Simulation summary

compound; symmetry; functional; result
Li2AgPtCl8; P-1; DFT (r2SCAN); "mean Bader charge (Li) 0.92 e; mean Bader charge (Ag) 0.84 e; mean Bader charge (Pt) 1.10 e; mean Bader charge (Cl) -0.47 e"
Ni9Sn2Te; P4/mmm; DFT (r2SCAN); "mean Bader charge (Ni) -0.13 e; mean Bader charge (Sn) 0.56 e; mean Bader charge (Te) 0.03 e"
Nb6FePd; I4/mmm; DFT (r2SCAN); "mean Bader charge (Nb) 0.31 e; mean Bader charge (Fe) -0.57 e; mean Bader charge (Pd) -1.31 e"
BaCuBiSb; P4/nmm; r2SCAN+rVV10; "mean Bader charge (Ba) 1.25 e; mean Bader charge (Cu) -0.06 e; mean Bader charge (Bi) -0.47 e; mean Bader charge (Sb) -0.72 e"